Computed values

magnesiotaaffeite-2N'2S (Al8BeMg3O16)
functional: r²SCAN shifted to the HSE06 gap
static index of refraction (electronic only): 1.67
high-frequency dielectric constant: 2.79
refractive index at 589 nm: 1.68
long-wavelength birefringence: 0.003
589 nm birefringence: 0.003
Abbe no.: 83
lab value: refractive index = 1.721 (taaffeite, at 589 nm, single value), size of the birefringence = 0.004 (taaffeite, single crystal, at 589 nm)

ZnSn(SO4)3 (R3c)
functional: r²SCAN shifted to the HSE06 gap
static index of refraction (electronic only): 1.60
high-frequency dielectric constant: 2.58
refractive index at 589 nm: 1.62
long-wavelength birefringence: 0.004
589 nm birefringence: 0.006
Abbe no.: 60

PdAs2 (C2/c, no. 15)
functional: r²SCAN shifted to the HSE06 gap
static index of refraction (electronic only): 4.46
high-frequency dielectric constant: 19.9
refractive index at 589 nm: 4.43
long-wavelength birefringence: 0.825
589 nm birefringence: 0.707
E_onset (direct absorption, α = 1/μm): 0.92 eV

Cu2BiLaO2S2 (P4mm, no. 99)
functional: r²SCAN shifted to the HSE06 gap
static index of refraction (electronic only): 2.80
high-frequency dielectric constant: 7.81
refractive index at 589 nm: 3.03
long-wavelength birefringence: 0.115
589 nm birefringence: 0.042
E_onset (direct absorption, α = 1/μm): 1.46 eV

PaLaRa2O6 (C2/m, no. 12)
functional: r²SCAN shifted to the HSE06 gap
static index of refraction (electronic only): 1.95
high-frequency dielectric constant: 3.82
refractive index at 589 nm: 1.99
long-wavelength birefringence: 0.016
589 nm birefringence: 0.017
Abbe no.: 44

CrGaRb2F6 (Fm-3m, no. 225)
functional: r²SCAN+U shifted to the HSE06 gap
static index of refraction (electronic only): 1.66
high-frequency dielectric constant: 2.76
refractive index at 589 nm: 1.70
Abbe no.: 22
E_onset (direct absorption, α = 1/μm): 4.51 eV
calculated E_onset − E_g: 0.00 eV

ZrO5S (C2/c, no. 15)
functional: r²SCAN shifted to the HSE06 gap
static index of refraction (electronic only): 1.75
high-frequency dielectric constant: 3.06
refractive index at 589 nm: 1.77
long-wavelength birefringence: 0.118
589 nm birefringence: 0.129
Abbe no.: 43

Bi2MgSrBa (Cmc21, no. 36)
functional: r²SCAN shifted to the HSE06 gap+SOC
static index of refraction (electronic only): 3.43
high-frequency dielectric constant: 11.7
refractive index at 589 nm: 3.93
long-wavelength birefringence: 0.046
589 nm birefringence: 0.273
E_onset (direct absorption, α = 1/μm): 0.60 eV

ZnTiSb2O6 (P1)
functional: r²SCAN shifted to the HSE06 gap
static index of refraction (electronic only): 2.20
high-frequency dielectric constant: 4.83
refractive index at 589 nm: 2.28
long-wavelength birefringence: 0.142
589 nm birefringence: 0.169
Abbe no.: 21

HgAl2S4 (I-4)
functional: r²SCAN shifted to the HSE06 gap
static index of refraction (electronic only): 2.29
high-frequency dielectric constant: 5.22
refractive index at 589 nm: 2.40
long-wavelength birefringence: 0.057
589 nm birefringence: 0.069
Abbe no.: 14

PtSeO3 (C2/m, no. 12)
functional: r²SCAN+rVV10 shifted to the HSE06 gap
static index of refraction (electronic only): 2.22
high-frequency dielectric constant: 4.94
refractive index at 589 nm: 2.32
long-wavelength birefringence: 0.226
589 nm birefringence: 0.288
E_onset (direct absorption, α = 1/μm): 2.89 eV

InHCl4 (C2/c, no. 15)
functional: r²SCAN+rVV10 shifted to the HSE06 gap
static index of refraction (electronic only): 1.71
high-frequency dielectric constant: 2.94
refractive index at 589 nm: 1.74
long-wavelength birefringence: 0.134
589 nm birefringence: 0.142
Abbe no.: 36

cubic RuO4
functional: r²SCAN+rVV10 shifted to the HSE06 gap
static index of refraction (electronic only): 2.33
high-frequency dielectric constant: 5.44
refractive index at 589 nm: 2.49
Abbe no.: 11
E_onset (direct absorption, α = 1/μm): 3.63 eV
calculated E_onset − E_g: 0.07 eV

AlMnNa2S4 (I-4, no. 82)
functional: r²SCAN shifted to the HSE06 gap
static index of refraction (electronic only): 2.32
high-frequency dielectric constant: 5.40
refractive index at 589 nm: 2.32
long-wavelength birefringence: 0.250
589 nm birefringence: 0.702
E_onset (direct absorption, α = 1/μm): 1.85 eV

BaGa2O4 (Cc)
functional: r²SCAN shifted to the HSE06 gap
static index of refraction (electronic only): 1.74
high-frequency dielectric constant: 3.03
refractive index at 589 nm: 1.77
long-wavelength birefringence: 0.036
589 nm birefringence: 0.038
Abbe no.: 41

CoCdP2O7 (P1, no. 1)
functional: r²SCAN+U shifted to the HSE06 gap
static index of refraction (electronic only): 1.72
high-frequency dielectric constant: 2.97
refractive index at 589 nm: 1.74
long-wavelength birefringence: 0.029
589 nm birefringence: 0.031
Abbe no.: 61

Pr3Rb3P4S16 (P-1, no. 2)
functional: r²SCAN+rVV10 shifted to the HSE06 gap
static index of refraction (electronic only): 2.16
high-frequency dielectric constant: 4.67
refractive index at 589 nm: 2.25
long-wavelength birefringence: 0.067
589 nm birefringence: 0.085
Abbe no.: 18

K3PO3S (P21/m, no. 11)
functional: r²SCAN shifted to the HSE06 gap
static index of refraction (electronic only): 1.67
high-frequency dielectric constant: 2.78
refractive index at 589 nm: 1.69
long-wavelength birefringence: 0.080
589 nm birefringence: 0.089
Abbe no.: 41

C12H18Br2N2O2 (P-1, no. 2)
functional: r²SCAN+rVV10 shifted to the HSE06 gap
static index of refraction (electronic only): 1.79
high-frequency dielectric constant: 3.20
refractive index at 589 nm: 1.87
long-wavelength birefringence: 0.371
589 nm birefringence: 0.447
E_onset (direct absorption, α = 1/μm): 2.69 eV

FeCaF4 (C2/c, no. 15)
functional: r²SCAN+U shifted to the HSE06 gap
static index of refraction (electronic only): 1.51
high-frequency dielectric constant: 2.27
refractive index at 589 nm: 1.52
long-wavelength birefringence: 0.015
589 nm birefringence: 0.016
Abbe no.: 76

NiMgFrF6 (Imma, no. 74)
functional: r²SCAN+U shifted to the HSE06 gap
static index of refraction (electronic only): 1.58
high-frequency dielectric constant: 2.50
refractive index at 589 nm: 1.61
long-wavelength birefringence: 0.070
589 nm birefringence: 0.082
Abbe no.: 29

CeSeF (P4/nmm, no. 129)
functional: r²SCAN shifted to the HSE06 gap
static index of refraction (electronic only): 2.38
high-frequency dielectric constant: 5.64
refractive index at 589 nm: 2.56
long-wavelength birefringence: 0.223
589 nm birefringence: 0.408
E_onset (direct absorption, α = 1/μm): 1.91 eV

ThTlBr5 (Immm, no. 71)
functional: r²SCAN+rVV10 shifted to the HSE06 gap
static index of refraction (electronic only): 1.81
high-frequency dielectric constant: 3.27
refractive index at 589 nm: 1.86
long-wavelength birefringence: 0.056
589 nm birefringence: 0.064
Abbe no.: 21

U2PaTl2S6 (C2/m, no. 12)
functional: r²SCAN+rVV10 shifted to the HSE06 gap
static index of refraction (electronic only): 3.18
high-frequency dielectric constant: 10.1
refractive index at 589 nm: 2.17
long-wavelength birefringence: 0.965
589 nm birefringence: 0.858
E_onset (direct absorption, α = 1/μm): 1.11 eV